Relaxed structures from a DFT study of these cases:
- tricarbonyl(trimethylenemethane)ruthenium adsorbed on a full inhibitor layer of pinacolborane (bound by HBpin → HBpin*; 2.2 per nm²) on bare TiN(100)
- the reaction Ru(tmm)(CO)3 → Ru(tmm)(CO)2* + CO* (Ru(tmm)(CO)3 = tricarbonyl(trimethylenemethane)ruthenium) at a full inhibitor layer of pinacolborane (bound by HBpin → HBpin*; 2.2 per nm²) on bare TiN(100)
- the reaction [C6H13BO2]* + Ru(tmm)(CO)3 → [C6H13BO2]Ru(tmm)(CO)2* + CO (Ru(tmm)(CO)3 = tricarbonyl(trimethylenemethane)ruthenium) at a full inhibitor layer of pinacolborane (bound by HBpin → HBpin*; 2.2 per nm²) on bare TiN(100)
- tricarbonyl(trimethylenemethane)ruthenium adsorbed on a full inhibitor layer of pinacolborane (bound by HBpin → HBpin*; 2.2 per nm²), less one molecule per cell, on bare TiN(100)
- the reaction Ru(tmm)(CO)3 → Ru(tmm)(CO)2* + CO* (Ru(tmm)(CO)3 = tricarbonyl(trimethylenemethane)ruthenium) at a full inhibitor layer of pinacolborane (bound by HBpin → HBpin*; 2.2 per nm²), less one molecule per cell, on bare TiN(100)
- the reaction [C6H13BO2]* + Ru(tmm)(CO)3 → [C6H13BO2]Ru(tmm)(CO)2* + CO (Ru(tmm)(CO)3 = tricarbonyl(trimethylenemethane)ruthenium) at a full inhibitor layer of pinacolborane (bound by HBpin → HBpin*; 2.2 per nm²), less one molecule per cell, on bare TiN(100)

They can include metastable forms and reference structures, such as a clean host or a free molecule. Learned potentials proposed many of the starting structures, and made any amorphous part.

A slab (B4C31H58N80O11RuTi80), relaxed in r2SCAN+rVV10 with the first 80 atoms held:
265
Lattice="13.3585 0 0 0 13.3585 0 0 0 30" pbc="T T F"
N 0 0 6
N 6.679 0 6
Ti 4.676 0.668 6
Ti 11.355 0.668 6
N 2.672 1.336 6
N 9.351 1.336 6
Ti 0.668 2.004 6
Ti 7.347 2.004 6
N 5.343 2.672 6
N 12.023 2.672 6
Ti 3.34 3.34 6
Ti 10.019 3.34 6
N 1.336 4.008 6
N 8.015 4.008 6
Ti 6.011 4.676 6
Ti 12.691 4.676 6
N 4.008 5.343 6
N 10.687 5.343 6
Ti 2.004 6.011 6
Ti 8.683 6.011 6
N 0 6.679 6
N 6.679 6.679 6
Ti 4.676 7.347 6
Ti 11.355 7.347 6
N 2.672 8.015 6
N 9.351 8.015 6
Ti 0.668 8.683 6
Ti 7.347 8.683 6
N 5.343 9.351 6
N 12.023 9.351 6
Ti 3.34 10.019 6
Ti 10.019 10.019 6
N 1.336 10.687 6
N 8.015 10.687 6
Ti 6.011 11.355 6
Ti 12.691 11.355 6
N 4.008 12.023 6
N 10.687 12.023 6
Ti 2.004 12.691 6
Ti 8.683 12.691 6
Ti 0 0 8.112
Ti 6.679 0 8.112
N 4.676 0.668 8.112
N 11.355 0.668 8.112
Ti 2.672 1.336 8.112
Ti 9.351 1.336 8.112
N 0.668 2.004 8.112
N 7.347 2.004 8.112
Ti 5.343 2.672 8.112
Ti 12.023 2.672 8.112
N 3.34 3.34 8.112
N 10.019 3.34 8.112
Ti 1.336 4.008 8.112
Ti 8.015 4.008 8.112
N 6.011 4.676 8.112
N 12.691 4.676 8.112
Ti 4.008 5.343 8.112
Ti 10.687 5.343 8.112
N 2.004 6.011 8.112
N 8.683 6.011 8.112
Ti 0 6.679 8.112
Ti 6.679 6.679 8.112
N 4.676 7.347 8.112
N 11.355 7.347 8.112
Ti 2.672 8.015 8.112
Ti 9.351 8.015 8.112
N 0.668 8.683 8.112
N 7.347 8.683 8.112
Ti 5.343 9.351 8.112
Ti 12.023 9.351 8.112
N 3.34 10.019 8.112
N 10.019 10.019 8.112
Ti 1.336 10.687 8.112
Ti 8.015 10.687 8.112
N 6.011 11.355 8.112
N 12.691 11.355 8.112
Ti 4.008 12.023 8.112
Ti 10.687 12.023 8.112
N 2.004 12.691 8.112
N 8.683 12.691 8.112
N 6.682 0 10.25
Ti 4.693 0.662 10.238
Ti 11.377 0.674 10.214
N 2.67 1.337 10.236
N 9.354 1.333 10.23
Ti 0.651 1.999 10.213
Ti 7.336 2 10.219
N 5.342 2.678 10.235
N 12.023 2.672 10.246
Ti 10.032 3.341 10.232
Ti 3.348 3.355 10.218
N 1.336 3.999 10.234
N 8.017 4.009 10.23
Ti 6.009 4.683 10.208
Ti 12.697 4.669 10.219
N 4.006 5.347 10.246
N 10.685 5.348 10.228
Ti 1.992 6.012 10.232
Ti 8.664 6.017 10.212
N 0 6.677 10.239
Ti 4.687 7.335 10.243
Ti 11.378 7.352 10.216
N 2.67 8.015 10.238
N 9.355 8.014 10.23
Ti 0.654 8.679 10.219
Ti 7.343 8.692 10.229
N 5.345 9.354 10.243
N 12.021 9.351 10.244
Ti 3.346 10.021 10.218
Ti 10.022 10.018 10.228
N 1.335 10.677 10.233
N 8.019 10.687 10.22
Ti 12.692 11.348 10.218
Ti 6.028 11.361 10.233
N 4.011 12.023 10.229
N 10.682 12.027 10.231
Ti 1.989 12.686 10.229
Ti 8.661 12.682 10.22
N -0.001 13.354 10.237
N 6.681 6.682 10.256
Ti 2.723 1.316 12.219
Ti 9.356 1.324 12.21
Ti 5.314 2.621 12.228
Ti 1.379 4.048 12.223
Ti 8.1 3.968 12.217
Ti 10.68 5.36 12.219
Ti 2.722 7.996 12.229
Ti 9.359 8.002 12.214
Ti 5.3 9.31 12.237
Ti 1.378 10.727 12.221
Ti 3.954 12.043 12.228
Ti 10.679 12.041 12.22
Ti 6.696 0.103 12.316
N 11.341 0.665 12.315
Ti 11.932 2.72 12.309
N 3.334 3.326 12.34
Ti 3.928 5.382 12.31
N 8.702 6.012 12.341
Ti 13.34 6.589 12.299
Ti 6.724 6.762 12.319
N 11.341 7.345 12.311
Ti 11.925 9.399 12.306
Ti 8.093 10.64 12.265
N 8.7 12.708 12.331
Ti 13.333 13.263 12.297
N 4.67 0.668 12.387
N 7.359 2.018 12.38
N 10.018 3.344 12.413
N 6.018 4.659 12.405
N 12.692 4.675 12.354
N 2.001 6.013 12.383
N 4.685 7.357 12.376
N 7.349 8.679 12.386
N 3.338 10.019 12.366
N 10.019 10.022 12.408
N 12.69 11.354 12.354
N 2.005 12.689 12.362
N 0.675 2.006 12.48
N 0.671 8.692 12.495
N 6.027 11.337 12.474
B 5.915 4.74 13.928
B 0.491 1.861 14.003
B 0.448 8.572 14.017
B 6.46 11.399 13.961
H 7.624 10.843 14.11
O 0.146 0.434 14.355
O 12.586 2.554 14.418
O 4.52 5.091 14.359
O 6.669 5.935 14.398
O 0.15 7.137 14.375
O 12.506 9.221 14.402
H 3.747 12.798 14.424
O 6.582 12.816 14.376
H 6.279 3.681 14.473
H 10.854 6.276 14.467
H 10.825 13.007 14.511
H 1.485 2.244 14.643
H 10.107 1.529 14.742
H 3.91 7.743 14.729
H 10.049 8.095 14.734
H 1.397 9.021 14.677
O 5.581 10.779 14.924
H 12.064 5.067 14.972
H 12.011 11.766 14.989
H 5.862 8.388 15.108
H 3.084 11.294 15.133
H 4.788 1.209 15.163
H 2.62 6.627 15.215
C 11.558 5.993 15.253
C 3.68 12.187 15.333
C 11.539 12.707 15.28
C 12.622 0.402 15.492
C 3.605 7.015 15.481
C 12.6 7.08 15.492
H 10.166 9.674 15.511
C 12.076 1.904 15.597
C 10.561 2.029 15.6
H 10.284 3.085 15.555
C 4.585 5.857 15.581
C 10.485 8.632 15.578
C 12.004 8.563 15.58
C 6.121 6.301 15.679
C 6.106 12.94 15.727
C 5.061 11.769 15.82
C 5.525 0.967 15.93
H 6.322 1.713 15.873
C 6.331 7.786 15.882
H 7.401 8.006 15.867
H 3.147 12.806 16.058
H 10.977 5.816 16.159
H 10.977 12.548 16.203
H 8.077 0.101 16.374
H 3.52 7.537 16.438
H 10.138 1.593 16.506
H 3.095 4.649 16.528
H 0.484 5.676 16.518
H 10.08 8.198 16.495
H 7.732 11.729 16.51
H 0.482 12.312 16.482
H 6.882 4.456 16.567
C 7.311 12.728 16.64
H 4.73 4.012 16.725
C 4.137 4.926 16.703
C 6.924 5.533 16.731
H 7.966 5.847 16.654
C 0.066 6.666 16.709
C 0.113 13.32 16.683
H 0.972 0.617 16.822
H 0.357 2.714 16.774
C 12.628 2.659 16.805
H 12.235 3.675 16.795
H 5.928 8.11 16.844
C 12.521 9.346 16.787
H 0.247 9.454 16.75
H 12.079 10.342 16.777
H 5.052 1.047 16.91
H 0.892 7.353 16.887
H 4.181 10.367 17.179
C 4.938 11.153 17.205
H 5.881 10.711 17.526
H 12.807 6.609 17.608
H 12.888 13.294 17.605
H 12.326 2.187 17.743
H 4.205 5.415 17.678
H 6.572 5.748 17.742
H 12.247 8.861 17.725
H 7.047 12.867 17.691
H 4.627 11.903 17.936
O 10.014 4.63 18.157
O 10.074 13.294 18.663
C 9.601 3.775 18.796
O 6.058 2.393 18.957
C 9.625 0.887 19.117
C 7.151 2.393 19.297
Ru 8.934 2.441 19.991
H 11.144 3.531 21.433
C 10.572 2.615 21.511
H 11.145 1.706 21.644
H 9.031 4.793 21.606
C 8.505 3.848 21.679
H 7.457 3.906 21.944
C 8.505 1.453 21.957
C 9.242 2.675 22.034
H 9.029 0.516 22.1
H 7.457 1.458 22.229

A slab (B4C31H58N80O11RuTi80), relaxed in r2SCAN+rVV10 with the first 80 atoms held:
265
Lattice="13.3585 0 0 0 13.3585 0 0 0 30" pbc="T T F"
N 0 0 6
N 6.679 0 6
Ti 4.676 0.668 6
Ti 11.355 0.668 6
N 2.672 1.336 6
N 9.351 1.336 6
Ti 0.668 2.004 6
Ti 7.347 2.004 6
N 5.343 2.672 6
N 12.023 2.672 6
Ti 3.34 3.34 6
Ti 10.019 3.34 6
N 1.336 4.008 6
N 8.015 4.008 6
Ti 6.011 4.676 6
Ti 12.691 4.676 6
N 4.008 5.343 6
N 10.687 5.343 6
Ti 2.004 6.011 6
Ti 8.683 6.011 6
N 0 6.679 6
N 6.679 6.679 6
Ti 4.676 7.347 6
Ti 11.355 7.347 6
N 2.672 8.015 6
N 9.351 8.015 6
Ti 0.668 8.683 6
Ti 7.347 8.683 6
N 5.343 9.351 6
N 12.023 9.351 6
Ti 3.34 10.019 6
Ti 10.019 10.019 6
N 1.336 10.687 6
N 8.015 10.687 6
Ti 6.011 11.355 6
Ti 12.691 11.355 6
N 4.008 12.023 6
N 10.687 12.023 6
Ti 2.004 12.691 6
Ti 8.683 12.691 6
Ti 0 0 8.112
Ti 6.679 0 8.112
N 4.676 0.668 8.112
N 11.355 0.668 8.112
Ti 2.672 1.336 8.112
Ti 9.351 1.336 8.112
N 0.668 2.004 8.112
N 7.347 2.004 8.112
Ti 5.343 2.672 8.112
Ti 12.023 2.672 8.112
N 3.34 3.34 8.112
N 10.019 3.34 8.112
Ti 1.336 4.008 8.112
Ti 8.015 4.008 8.112
N 6.011 4.676 8.112
N 12.691 4.676 8.112
Ti 4.008 5.343 8.112
Ti 10.687 5.343 8.112
N 2.004 6.011 8.112
N 8.683 6.011 8.112
Ti 0 6.679 8.112
Ti 6.679 6.679 8.112
N 4.676 7.347 8.112
N 11.355 7.347 8.112
Ti 2.672 8.015 8.112
Ti 9.351 8.015 8.112
N 0.668 8.683 8.112
N 7.347 8.683 8.112
Ti 5.343 9.351 8.112
Ti 12.023 9.351 8.112
N 3.34 10.019 8.112
N 10.019 10.019 8.112
Ti 1.336 10.687 8.112
Ti 8.015 10.687 8.112
N 6.011 11.355 8.112
N 12.691 11.355 8.112
Ti 4.008 12.023 8.112
Ti 10.687 12.023 8.112
N 2.004 12.691 8.112
N 8.683 12.691 8.112
Ti 4.696 0.669 10.238
Ti 11.379 0.676 10.215
N 2.67 1.337 10.239
N 9.35 1.335 10.235
Ti 0.65 2.003 10.214
Ti 7.322 2.005 10.233
N 5.34 2.674 10.22
N 12.02 2.673 10.249
Ti 3.359 3.348 10.221
Ti 10.027 3.342 10.236
N 1.338 4 10.237
N 8.014 4.006 10.244
Ti 6.006 4.666 10.234
Ti 12.69 4.669 10.22
N 10.684 5.348 10.231
Ti 1.994 6.011 10.235
Ti 8.672 6.008 10.216
N 0 6.676 10.241
N 6.679 6.676 10.23
Ti 4.677 7.337 10.24
Ti 11.378 7.352 10.218
N 2.667 8.016 10.239
N 9.355 8.012 10.228
Ti 0.655 8.679 10.215
Ti 7.343 8.694 10.223
N 12.023 9.35 10.245
N 5.344 9.354 10.24
Ti 3.347 10.019 10.215
Ti 10.027 10.019 10.226
N 1.336 10.678 10.231
N 8.021 10.687 10.213
Ti 12.691 11.348 10.216
Ti 6.028 11.361 10.229
N 4.011 12.024 10.229
N 10.684 12.029 10.23
Ti 1.99 12.688 10.23
Ti 8.664 12.685 10.219
N 0 13.355 10.237
N 6.683 0 10.258
N 4.007 5.346 10.252
Ti 2.722 1.312 12.222
Ti 9.352 1.322 12.214
Ti 8.097 3.984 12.247
Ti 1.382 4.052 12.223
Ti 10.677 5.364 12.224
Ti 6.716 6.744 12.235
Ti 2.72 8.001 12.231
Ti 9.359 8.001 12.209
Ti 5.296 9.308 12.237
Ti 1.379 10.73 12.217
Ti 3.953 12.044 12.226
Ti 10.682 12.043 12.22
Ti 6.694 0.093 12.325
N 11.341 0.666 12.316
Ti 5.313 2.619 12.264
Ti 11.929 2.72 12.314
N 3.322 3.334 12.324
Ti 3.935 5.406 12.317
Ti 13.335 6.587 12.302
N 11.341 7.345 12.317
N 7.351 8.68 12.348
Ti 11.929 9.399 12.307
Ti 8.106 10.64 12.251
N 8.699 12.705 12.334
Ti 13.336 13.262 12.295
N 4.668 0.663 12.39
N 7.366 2.012 12.387
N 10.016 3.345 12.418
N 12.688 4.675 12.357
N 2 6.016 12.387
N 8.686 6.022 12.372
N 4.688 7.361 12.383
N 3.336 10.022 12.359
N 10.023 10.018 12.406
N 6.033 11.327 12.448
N 12.693 11.354 12.352
N 2.007 12.688 12.361
N 0.675 2.01 12.474
N 6.032 4.659 12.48
N 0.674 8.69 12.488
B 6.464 11.334 13.93
B 0.497 1.865 13.997
B 5.713 4.347 13.97
B 0.473 8.559 14.011
H 5.443 3.089 14.104
H 7.649 10.821 14.074
O 0.175 0.433 14.346
O 12.584 2.539 14.425
O 4.509 5.114 14.362
O 0.151 7.128 14.372
H 6.205 7.334 14.369
O 12.551 9.233 14.411
O 6.527 12.73 14.401
H 10.85 6.288 14.517
H 3.753 12.646 14.472
H 10.863 12.998 14.499
H 1.489 2.263 14.631
H 10.095 8.153 14.725
H 1.448 8.972 14.659
H 10.121 1.515 14.802
O 5.619 10.616 14.86
O 6.72 4.651 14.961
H 12.057 5.078 15.018
H 12.056 11.752 14.953
H 7.818 6.946 15.052
H 3.109 11.091 15.086
H 4.257 7.654 15.189
C 11.565 6.012 15.295
C 6.753 7.036 15.272
C 3.693 11.978 15.342
C 11.58 12.686 15.262
H 4.718 1.009 15.405
C 12.66 0.381 15.488
C 12.622 7.092 15.505
H 10.223 9.719 15.52
C 12.109 1.878 15.614
C 12.043 8.583 15.592
C 10.526 8.673 15.582
C 10.594 1.982 15.668
H 10.294 3.032 15.685
C 4.68 5.585 15.711
H 2.855 6.701 15.683
C 6.243 5.707 15.813
C 5.079 11.55 15.81
C 6.105 12.742 15.776
C 3.914 6.883 15.879
H 6.289 1.508 16.02
H 6.605 7.866 15.967
C 5.514 0.741 16.099
H 3.154 12.545 16.103
H 10.997 5.85 16.215
H 11.022 12.506 16.182
H 3.074 4.324 16.35
H 7.759 11.487 16.409
H 0.531 12.283 16.449
H 8.096 13.225 16.396
H 4.665 3.569 16.507
H 0.52 5.69 16.516
H 10.103 8.238 16.49
H 10.215 1.488 16.566
C 4.114 4.504 16.627
C 7.34 12.471 16.629
H 0.417 2.708 16.741
C 0.109 6.683 16.709
C 0.158 13.285 16.667
H 1.015 0.585 16.811
C 12.691 2.63 16.811
H 12.278 3.639 16.829
C 12.567 9.361 16.798
H 0.293 9.461 16.762
H 12.132 10.361 16.791
H 4.017 7.259 16.9
H 0.939 7.369 16.867
H 5.115 0.75 17.117
H 4.216 10.072 17.098
C 6.791 5.488 17.21
H 7.88 5.587 17.192
C 4.971 10.859 17.158
H 5.919 10.403 17.442
H 8.257 2.249 17.589
H 6.55 4.494 17.576
H 12.871 6.635 17.622
H 12.939 13.24 17.592
H 4.151 4.806 17.676
H 12.289 8.879 17.736
H 7.11 12.529 17.694
H 12.437 2.137 17.752
H 6.392 6.231 17.905
H 4.67 11.562 17.938
H 6.657 2.21 18.483
C 7.734 2.316 18.535
O 10.378 12.591 18.581
H 10.296 3.008 18.754
C 9.731 13.312 19.192
C 8.295 3.113 19.58
C 9.722 3.07 19.67
Ru 8.663 1.165 20.212
H 10.208 3.555 20.508
C 7.194 13.328 20.466
O 6.283 12.644 20.578
H 6.523 2.957 20.819
C 7.602 3.043 20.828
H 8.036 3.524 21.696
C 9.539 0.846 21.885
O 10.057 0.689 22.892

A slab (B4C24H52N80O8Ti80), relaxed in r2SCAN+rVV10 with the first 80 atoms held:
248
Lattice="13.3585 0 0 0 13.3585 0 0 0 25" pbc="T T F"
N 0 0 6
N 6.679 0 6
Ti 4.676 0.668 6
Ti 11.355 0.668 6
N 2.672 1.336 6
N 9.351 1.336 6
Ti 0.668 2.004 6
Ti 7.347 2.004 6
N 5.343 2.672 6
N 12.023 2.672 6
Ti 3.34 3.34 6
Ti 10.019 3.34 6
N 1.336 4.008 6
N 8.015 4.008 6
Ti 6.011 4.676 6
Ti 12.691 4.676 6
N 4.008 5.343 6
N 10.687 5.343 6
Ti 2.004 6.011 6
Ti 8.683 6.011 6
N 0 6.679 6
N 6.679 6.679 6
Ti 4.676 7.347 6
Ti 11.355 7.347 6
N 2.672 8.015 6
N 9.351 8.015 6
Ti 0.668 8.683 6
Ti 7.347 8.683 6
N 5.343 9.351 6
N 12.023 9.351 6
Ti 3.34 10.019 6
Ti 10.019 10.019 6
N 1.336 10.687 6
N 8.015 10.687 6
Ti 6.011 11.355 6
Ti 12.691 11.355 6
N 4.008 12.023 6
N 10.687 12.023 6
Ti 2.004 12.691 6
Ti 8.683 12.691 6
Ti 0 0 8.112
Ti 6.679 0 8.112
N 4.676 0.668 8.112
N 11.355 0.668 8.112
Ti 2.672 1.336 8.112
Ti 9.351 1.336 8.112
N 0.668 2.004 8.112
N 7.347 2.004 8.112
Ti 5.343 2.672 8.112
Ti 12.023 2.672 8.112
N 3.34 3.34 8.112
N 10.019 3.34 8.112
Ti 1.336 4.008 8.112
Ti 8.015 4.008 8.112
N 6.011 4.676 8.112
N 12.691 4.676 8.112
Ti 4.008 5.343 8.112
Ti 10.687 5.343 8.112
N 2.004 6.011 8.112
N 8.683 6.011 8.112
Ti 0 6.679 8.112
Ti 6.679 6.679 8.112
N 4.676 7.347 8.112
N 11.355 7.347 8.112
Ti 2.672 8.015 8.112
Ti 9.351 8.015 8.112
N 0.668 8.683 8.112
N 7.347 8.683 8.112
Ti 5.343 9.351 8.112
Ti 12.023 9.351 8.112
N 3.34 10.019 8.112
N 10.019 10.019 8.112
Ti 1.336 10.687 8.112
Ti 8.015 10.687 8.112
N 6.011 11.355 8.112
N 12.691 11.355 8.112
Ti 4.008 12.023 8.112
Ti 10.687 12.023 8.112
N 2.004 12.691 8.112
N 8.683 12.691 8.112
Ti 4.695 0.667 10.236
Ti 11.379 0.675 10.215
N 2.669 1.336 10.239
N 9.35 1.335 10.235
Ti 0.65 2.003 10.214
Ti 7.323 2.006 10.231
N 5.34 2.673 10.217
N 12.021 2.673 10.248
Ti 3.357 3.348 10.22
Ti 10.027 3.341 10.235
N 1.338 4 10.236
N 8.014 4.006 10.243
Ti 6.007 4.666 10.232
Ti 12.69 4.67 10.219
N 10.684 5.349 10.231
Ti 1.994 6.011 10.234
Ti 8.671 6.008 10.216
N 0 6.677 10.24
N 6.679 6.676 10.23
Ti 4.678 7.337 10.24
Ti 11.378 7.352 10.218
N 2.667 8.016 10.24
N 9.355 8.012 10.229
Ti 0.655 8.68 10.215
Ti 7.343 8.694 10.223
N 5.345 9.354 10.241
N 12.024 9.35 10.244
Ti 3.347 10.019 10.216
Ti 10.027 10.018 10.225
N 1.336 10.679 10.232
N 8.021 10.687 10.213
Ti 12.692 11.348 10.217
Ti 6.028 11.36 10.229
N 4.011 12.023 10.229
N 10.684 12.028 10.23
Ti 1.991 12.688 10.23
Ti 8.664 12.685 10.218
N 0 13.355 10.238
N 6.683 0 10.257
N 4.007 5.346 10.252
Ti 2.721 1.312 12.222
Ti 9.352 1.323 12.215
Ti 8.096 3.984 12.246
Ti 1.382 4.052 12.222
Ti 10.676 5.364 12.223
Ti 6.716 6.742 12.235
Ti 2.721 8 12.231
Ti 9.358 8.001 12.21
Ti 5.297 9.308 12.24
Ti 1.379 10.731 12.218
Ti 3.954 12.044 12.228
Ti 10.681 12.042 12.219
Ti 6.695 0.092 12.324
N 11.34 0.666 12.318
Ti 5.312 2.617 12.259
Ti 11.93 2.721 12.313
N 3.322 3.333 12.323
Ti 3.937 5.406 12.317
Ti 13.336 6.588 12.3
N 11.342 7.346 12.318
Ti 11.93 9.399 12.306
Ti 8.104 10.64 12.251
N 8.7 12.705 12.333
Ti 13.334 13.263 12.296
N 4.668 0.662 12.389
N 7.366 2.012 12.385
N 10.017 3.345 12.416
N 12.689 4.676 12.355
N 2.001 6.016 12.386
N 8.686 6.022 12.373
N 4.689 7.36 12.387
N 7.351 8.678 12.353
N 3.337 10.022 12.361
N 10.022 10.019 12.407
N 6.034 11.329 12.45
N 12.692 11.354 12.354
N 2.006 12.689 12.365
N 0.675 2.009 12.473
N 6.031 4.656 12.474
N 0.675 8.691 12.484
B 6.468 11.34 13.933
B 0.497 1.868 13.996
B 5.713 4.336 13.963
B 0.479 8.561 14.007
H 5.432 3.081 14.092
H 7.649 10.82 14.075
O 0.161 0.44 14.353
O 12.591 2.555 14.417
O 4.518 5.109 14.363
O 0.158 7.132 14.37
H 6.26 7.31 14.414
O 12.559 9.238 14.409
O 6.54 12.735 14.403
H 10.857 6.301 14.516
H 3.784 12.682 14.471
H 10.841 13.018 14.531
H 1.493 2.257 14.629
H 10.102 8.162 14.734
H 1.457 8.974 14.652
H 10.118 1.539 14.793
O 6.728 4.62 14.949
O 5.62 10.627 14.865
H 12.063 5.087 15.01
H 12.028 11.773 14.996
H 7.854 6.894 15.115
H 3.116 11.133 15.075
H 4.298 7.638 15.217
C 11.571 6.02 15.293
C 6.787 6.991 15.323
C 3.708 12.012 15.338
C 11.562 12.715 15.293
H 4.767 1.042 15.422
C 12.649 0.408 15.499
C 12.63 7.097 15.504
H 10.236 9.729 15.527
C 12.103 1.909 15.61
C 10.589 2.031 15.645
H 10.309 3.085 15.613
C 12.054 8.589 15.592
C 10.538 8.682 15.589
C 4.691 5.558 15.719
H 2.884 6.701 15.709
C 6.258 5.654 15.828
C 5.086 11.567 15.813
C 6.125 12.748 15.782
C 3.946 6.866 15.902
H 6.346 1.508 16.044
H 6.637 7.808 16.033
C 5.557 0.755 16.115
H 3.17 12.583 16.097
H 11.006 5.854 16.212
H 11.007 12.555 16.221
H 3.061 4.316 16.331
H 7.767 11.472 16.405
H 8.123 13.206 16.389
H 4.637 3.532 16.486
H 0.524 5.692 16.517
H 10.12 8.249 16.5
H 0.522 12.318 16.471
H 10.185 1.59 16.559
C 4.103 4.474 16.617
C 7.362 12.46 16.628
H 0.409 2.738 16.738
C 0.118 6.687 16.707
C 0.153 13.324 16.678
H 1.012 0.623 16.808
C 12.682 2.669 16.802
H 12.277 3.681 16.804
C 12.588 9.368 16.794
H 0.314 9.462 16.753
H 12.159 10.37 16.782
H 4.058 7.231 16.926
H 0.952 7.37 16.861
H 5.159 0.765 17.133
H 4.213 10.083 17.087
C 6.8 5.383 17.221
H 7.887 5.492 17.211
C 4.966 10.871 17.157
H 5.911 10.415 17.447
H 6.563 4.369 17.543
H 12.882 6.646 17.621
H 12.942 13.294 17.609
H 12.415 2.193 17.746
H 4.138 4.76 17.669
H 12.311 8.892 17.735
H 7.139 12.52 17.695
H 6.393 6.093 17.945
H 4.655 11.572 17.936
